{"compound": "Ru2Al11Pb", "space_group": "P1, #1", "system": "dopants on mutually distant sites", "method": "PBEsol", "remark": "doubtful: the reference from which the result counts may be unsound", "pair interaction energy (negative = attractive) [eV]": -0.170}
{"compound": "ZrMo3S7Cl", "space_group": "P1", "system": "middle pair", "method": "r²SCAN", "remark": "doubtful: it includes the strain energy of another functional's geometry", "pair interaction energy (negative = attractive) [eV]": 0.453}
{"compound": "Cu10Sn5Te13I2", "space_group": "P1", "system": "close pair", "method": "PET-MAD-S 1.6 (machine-learned potential)", "pair interaction energy (negative = attractive) [eV]": 0.361}
{"compound": "Hf2ZrTiAsS7", "space_group": "P1, #1", "system": "middle dopant–dopant configuration", "method": "r2SCAN+D3(BJ)", "remark": "doubtful", "pair interaction energy (negative = attractive) [eV]": -0.188}
{"compound": "Mn6Al11Tl", "space_group": "P-1", "system": "far pair", "method": "LDA", "remark": "not the ground state; doubtful: it includes the strain energy of another functional's geometry", "pair interaction energy (negative = attractive) [eV]": -0.082}
{"compound": "Pd7AuIn4", "space_group": "Cm", "system": "far pair", "method": "HSE06", "remark": "doubtful: it includes the strain energy of another functional's geometry", "pair interaction energy (negative = attractive) [eV]": 0.127}
{"compound": "MoGe5N8", "space_group": "Pmma, #51", "system": "close dopant pair", "method": "LDA", "remark": "doubtful: it includes the strain energy of another functional's geometry", "pair interaction energy (negative = attractive) [eV]": -1.926}
{"compound": "Mg2Ag4Ga2OF13", "space_group": "Pm, #6", "system": "dopants on mutually distant sites", "method": "PBEsol", "remark": "doubtful: the reference from which the result counts may be unsound", "pair interaction energy (negative = attractive) [eV]": 0.683}
{"compound": "Hg3Zn5FeSe9", "space_group": "P31m, #157", "system": "middle dopant–dopant configuration", "method": "PET-OMat-S (machine-learned potential)", "pair interaction energy (negative = attractive) [eV]": 0.094}
{"compound": "Ta5CdSe12", "space_group": "P31m, #157", "system": "dopants on mutually distant sites", "method": "rVV10", "remark": "doubtful: the cells may differ in a second way, such as a distortion that only some of them made, so their differences needn't come from the stated change", "pair interaction energy (negative = attractive) [eV]": -0.380}
{"compound": "LiHg11Se6Te6", "space_group": "P1, #1", "system": "middle dopant–dopant configuration", "method": "HSE06", "remark": "doubtful: it includes the strain energy of another functional's geometry", "pair interaction energy (negative = attractive) [eV]": 0.238}
{"compound": "Ag8PdZnAl2", "space_group": "Cm, #8", "system": "close dopant pair", "method": "LDA", "remark": "doubtful: it includes the strain energy of another functional's geometry", "pair interaction energy (negative = attractive) [eV]": -0.007}
{"compound": "Ti4MoRh11", "space_group": "Ama2, #40", "system": "dopants on mutually distant sites", "method": "HSE06", "remark": "doubtful: it includes the strain energy of another functional's geometry", "pair interaction energy (negative = attractive) [eV]": 0.417}
{"compound": "ordered KCu2NbTe0.5Se3.5", "space_group": "P1, #1", "system": "close dopant pair", "method": "HSEsol", "remark": "doubtful: it includes the strain energy of another functional's geometry", "pair interaction energy (negative = attractive) [eV]": -0.036}
{"compound": "CrFe8Ga3", "space_group": "P1", "system": "far pair", "method": "PET-OMat-S (machine-learned potential)", "pair interaction energy (negative = attractive) [eV]": -0.039}
{"compound": "Ga12Al6O2N13As3", "space_group": "P3, #143", "system": "dopants on mutually distant sites", "method": "SevenNet-l3i5 (machine-learned potential)", "remark": "doubtful: the cells may differ in a second way, such as a distortion that only some of them made, so their differences needn't come from the stated change", "pair interaction energy (negative = attractive) [eV]": -0.397}
{"compound": "Ag25Ge2", "space_group": "Immm, #71", "system": "close dopant pair", "method": "GFN1-xTB (tight binding)", "remark": "doubtful: the run may have ended in a false, metastable or unconverged electronic or spin state", "pair interaction energy (negative = attractive) [eV]": -5.926}
{"compound": "Be2Cu4Sn2PS7", "space_group": "Ima2, #46", "system": "middle dopant–dopant configuration", "method": "PET-MAD-S 1.6 (machine-learned potential)", "pair interaction energy (negative = attractive) [eV]": -0.243}
{"compound": "Cs4LiNi5S8", "space_group": "Cm, #8", "system": "dopants on mutually distant sites", "method": "PBEsol", "pair interaction energy (negative = attractive) [eV]": -0.031}
{"compound": "ordered Ga3.5Al3.5O6F", "space_group": "R-3, #148", "system": "dopants on mutually distant sites", "method": "HSE06", "remark": "doubtful: it includes the strain energy of another functional's geometry", "pair interaction energy (negative = attractive) [eV]": 0.245}
{"compound": "Co2S25", "space_group": "P1, #1", "system": "close dopant pair", "method": "LDA", "remark": "doubtful: it includes the strain energy of another functional's geometry", "pair interaction energy (negative = attractive) [eV]": -1.386}
{"compound": "Ni7AgB4", "space_group": "Immm, #71", "system": "close dopant pair", "method": "r2SCAN+SOC", "remark": "doubtful: it includes the strain energy of another functional's geometry", "pair interaction energy (negative = attractive) [eV]": -0.083}
{"compound": "AlPt13Pd2", "space_group": "Amm2, #38", "system": "middle dopant–dopant configuration", "method": "r²SCAN", "remark": "doubtful", "pair interaction energy (negative = attractive) [eV]": 0.414}
{"compound": "B24C5As", "space_group": "Cm, #8", "system": "middle dopant–dopant configuration", "method": "HSE06", "remark": "doubtful: it includes the strain energy of another functional's geometry", "pair interaction energy (negative = attractive) [eV]": 0.040}